Calculated properties

| Compound | Symmetry | Method | Remark | ωTO(Γ) [cm⁻¹] |
|---|---|---|---|---|
| Li2GeO3 | Cmc21 | r2SCAN | the highest polar mode's | 830 |
| perovskite KMgF3 | Pm-3m, no. 221 | r2SCAN-L | the highest polar mode's | 473 |